Crystal & Symmetry & System & Functional & Result \\
\hline
SnSi$_{4}$C$_{5}$ & #156 & Sn$_\text{i}$[0] center, calculated in a cell of 30 atoms & GGA-PBEsol & max. displacement of host atoms 1.482 Å \\
Ge2STe & Cm & - & PET-OMat-S (machine-learned potential) & volume 25 Å^3/atom \\
InAlAsSb & R3m & neutral As vacancy, 28-atom cell & r²SCAN & density of electronic states g(E) within roughly 0.4 eV on either side of the Fermi level 0.355 states/eV per atom \\
TaNb & #65 & (010) face, slab thickness = 7.0 Å & GGA-PBEsol & workfunction 4.8 eV \\
Fe$_{2}$Co$_{5}$ & - & (100)-oriented slab, thickness ≈ 8 Å, indexed as {310} in the underlying cubic cell & GGA-PBE & magnetic moment 2.0 μB/atom \\
Co$_{3}$Pd & #47 & (110) face, slab thickness = 8.3 Å & GGA-PBEsol & density of electronic states g(E) within roughly 0.2 eV on either side of the Fermi level 0.987 states/eV per atom; DOS spin polarization near E$_{F}$ -73.64 %; largest local spin magnetic moment μ$_{spin}$ 1.862 Bohr magnetons \\
SnBiSbTe$_{4}$ & #160 & freestanding sheet, thickness of 2 layers & HSEsol & theoretical min. direct gap 0.657 eV \\
BiScSTe$_{2}$ & - & Zn$_\text{Sc}$ center in a sheet, doped with 25% zinc & HSE03 & theoretical maximum gap around the Fermi energy 1.160 eV; theoretical HOMO-LUMO gap 0.000 eV \\